{"compound": "amorphous gallium zinc oxide with an atomic Ga:Zn ratio of 5:1", "system": "Ga atom (with a share of the trapped electrons; neighbours O at 1.88, 1.94 and 2.08 Å; nearest metal Ga at 2.38 Å; 4.11 Å from the defect) at interstitial H (charge -1; as a hydroxyl; nearest metals Ga at 2.4 Å, Ga at 2.5 Å, Ga at 2.9 Å, Ga at 3.0 Å and Ga at 3.2 Å)", "method": "r²SCAN", "remark": "such values missed their lab check; a learned potential made the glass; metals trap two of the electrons; includes a lasting rearrangement of the glass", "quadrupole coupling C_Q of ⁷¹Ga [MHz]": -33.8, "field-gradient asymmetry η": 0.50}
{"compound": "a-In–Ga–Zn–O with cation ratio In:Ga:Zn = 5:1:6", "system": "Zn atom (bonded to 4 O; 3.05 Å from the defect) at an O vacancy (charge 0; the missing O was bonded to 2 In and 2 Zn; nearest metals In at 1.7 Å, Zn at 1.7 Å, In at 2.4 Å, Zn at 2.7 Å and Zn at 3.1 Å)", "method": "LAK on r2SCAN geometries", "remark": "such values missed their lab check; a learned potential made the glass", "quadrupole coupling C_Q of ⁶⁷Zn [MHz]": 12.8}
{"compound": "bare (110)-oriented tantalum surface", "system": "C atom (in C4F2; bonded to F and C, and to 3 Ta of the surface) of reacted hexafluorobutadiene (split into 4 × F (on Ta) and C4F2 (on Ta)), adsorbate coverage of 0.81 per nm²", "method": "PBEsol ΔSCF on r2SCAN+rVV10 geometries", "remark": "its lab check passed, but had no case like this; other products may be lower", "core-level C 1s binding energy (from the Fermi level, calibrated to one measured line) [eV]": 285.36}
{"compound": "β-Si3N4(0001) functionalized with NH2 at 6.0/nm² and NH at 6.0/nm²", "system": "band of the symmetric Si-N stretch of NH bonded to two Si (mixed with the symmetric Si-C stretch of CH3 bonded to Si; rock of CH3 bonded to Si; one mode per cell) at the reacting site after the step N-H* + SiMe2(NMe2)2 → N-SiMe2(NMe2)* + HNMe2, 1.5 nm² supercell", "method": "PBEsol", "remark": "not checked against measurements; the product may have lower forms; less sure, as it couples to atoms that were held", "infrared intensity (per cell, field normal to the surface) [km/mol]": 1.1}
{"compound": "MgZnSe2", "space_group": "P-4m2", "system": "Ni on Mg's site, an ordered alloy", "method": "HSE06", "remark": "this method missed its lab check on levels", "zero phonon line (hole capture at charge -1) [eV]": 2.26, "relaxation energy (hole capture at charge -1) [eV]": 0.25, "mean phonon energy (hole capture at charge -1) [meV]": 27, "lower bound on the Huang Rhys factor (hole capture at charge -1)": 9.3, "classical barrier to nonradiative capture (hole capture at charge -1) [eV]": 4.04, "emission peak if radiative (hole capture at charge -1) [eV]": 2.01}
{"compound": "diamond-cubic Ge", "space_group": "Fd-3m, No. 227", "system": "Al–S complex (AlGe–SGe), at the measured lattice, charge 0, spin 1/2, about C3v symmetry, nucleus: S with 1 Al at 2.41 Å and 3 Ge at 2.51 to 2.52 Å, part of the defect, 2.51 Å from the atom with the most spin", "method": "PBEsol on HSE06 geometries", "remark": "the cell is far too small for this state; sensitive to the k-mesh; the isotropic part lacks core polarization", "isotropic ³³S hyperfine coupling a [MHz]": 168, "axial ³³S hyperfine coupling b (A∥ = a + 2b) [MHz]": 2.26}
{"compound": "Al", "space_group": "Fm-3m, No. 225", "system": "S interstitial defect (S_i), most favorable position, S 4-fold coordinated by Al", "method": "r²SCAN", "remark": "rough, from a coarse k-mesh", "relaxation volume [Å³]": 28.8}
{"compound": "reaction Ru(dmbd)(CO)3* → Ru(CO)3* + dmbd* on Al-terminated RuAl(100) precovered with 22.3 Ru per nm²", "system": "1.61 nm² cell, dmbd: 2,3-dimethylbutadiene", "method": "rev-vdW-DF2", "remark": "this method missed its lab check on clean surfaces' barriers; an adsorbed state may be short-lived; it may split as it lands; the surface itself rearranges; the layer rearranges into a higher form than its reference, and a lower one may exist; the search may have missed a lower arrangement of the layer; no saddle was found on the path", "energy of the proposed path's top above the adsorbed reactant [eV]": 0.14}
{"compound": "ZB GaAs", "system": "Fe on the Ga site (FeGa), net spin moment: 5 μB for charge 0, 4 μB for charge -1", "method": "HSE06", "remark": "such values missed their lab check", "relaxation energy (charge 0, from the geometry of charge -1) [eV]": 0.08, "Huang Rhys factor (charge 0, from the geometry of charge -1)": 3.6, "effective phonon energy (charge 0, along the 0/-1 configuration coordinate) [meV]": 20, "relaxation energy (charge -1, from the geometry of charge 0) [eV]": 0.08, "Huang Rhys factor (charge -1, from the geometry of charge 0)": 3.6, "effective phonon energy (charge -1, along the 0/-1 configuration coordinate) [meV]": 21}
{"compound": "amorphous InGaZnO4 surface carrying 6.9 × 10¹⁴ OH/cm²", "system": "band of the antisymmetric Sn-C stretch of CH3 bonded to Sn (one mode per cell) at the reacting site after the step O-SnMe3* + H2O → O-SnMe2(OH)* + CH4 (earlier: SnMe4 binds at O-H and loses Me as CH4), 1.2 nm² supercell", "method": "rev-vdW-DF2", "remark": "such values missed their lab check in r2SCAN+rVV10; one small patch, and a learned potential made the glass; the product may have lower forms", "harmonic wavenumber [cm-1]": 529}
{"compound": "fcc Rh(111) / Mo-terminated A15 Mo3Si(001) junction", "system": "layers listed bottom to top, 15:4 commensurate supercell, up to 1.4% strain, close-packed directions misaligned by 14° between successive crystals", "method": "r²SCAN", "remark": "an idealized interface; the two crystals' first layers interlock", "interlayer spacing (between the lower Rh and the upper Mo3Si) [Å]": 0.08}
{"compound": "TiSi2", "space_group": "Cmcm, No. 63", "system": "(001) slab, C49 structure, axes a < c < b, 17.8 Å slab, relaxed in the 1×1 cell, cut between atomic planes 1.78 Å apart, with Ti and Si outermost on both sides, for the outermost Si atom", "method": "r²SCAN", "outward displacement from the bulk site [Å]": 0.10, "lateral displacement from the bulk site [Å]": 0.18, "Bader charge [e]": -0.58, "shortest Si-Si distance [Å]": 2.345}
{"compound": "(101) face of alpha-cristobalite SiO2 carrying 4.9 hydroxyls per square nanometre as single silanols", "system": "Ni atom (in H3N2Ni; bonded to 2 N, and to 2 O of the surface) of the adsorbed product of the step O-Ni(acac)* + N2H4 → O-Ni(NHNH2)* + Hacac (earlier: Ni(acac)2 binds at O-H and loses acac as Hacac), adsorbate coverage of 0.61 per nm²", "method": "r2SCAN+rVV10", "remark": "the product may have lower forms", "shortest bond length Ni-N [Å]": 1.81, "longest bond length Ni-N [Å]": 1.86, "shortest bond length Ni-O (to the surface) [Å]": 1.83, "longest bond length Ni-O (to the surface) [Å]": 1.99, "height above the adsorbate-free surface's top heavy atom [Å]": 0.7}
{"compound": "dissociation of adsorbed SiH3CH3 into adsorbed CH3 and SiH3 on the Co/Si-terminated CoSi(100) surface bearing 3.4 CH2CHCH2 per nm²", "system": "1.17 nm² surface supercell", "method": "rev-vdW-DF2", "remark": "not checked against measurements; the layer rearranges into a higher form than its reference, and a lower one may exist", "reaction energy (each species adsorbed separately) [eV]": 0.28}
{"compound": "(100) surface of Si0.5Ge0.5 in the 2×1 reconstruction with one F at each end of every dimer", "system": "etch step F2(g) → F (on a further Si and a further Ge) + F (on a further Si), with the surface's Si-Ge parted (the first reaction of F2 near the Si-Ge dimer bond of (*GeF)(*Si)2SiF), near the site: one Ge that starts bonded to F at 1.75, Si at 2.40, Si at 2.47 and Ge at 2.44 Å, 1.22 nm² cell", "method": "r2SCAN+rVV10", "remark": "one random arrangement of the alloy", "F-F distance at the transition state (a bond that the reaction breaks) [Å]": 1.45}
{"compound": "(001)-oriented tetragonal P4mm BaTiO3 sandwiched between SrO-terminated SrRuO3(001) (bottom) and Al(001) (top), with the electrodes shorted", "system": "film 17 cation planes thick, TiO2-terminated, cubic perovskite SrRuO3 and fcc Al both strained to fit the film, abrupt interfaces and a single domain, polarized downward", "method": "LDA on r2SCAN+rVV10 geometries", "remark": "not checked against measurements; an electrode reconstructed; sensitive to spin; carriers spilled into the film in r2SCAN+rVV10, so barriers and fields reflect a pinned band edge, not the interface", "out-of-plane electric field in the film (negative if it opposes the polarization) [MV/cm]": 1.0}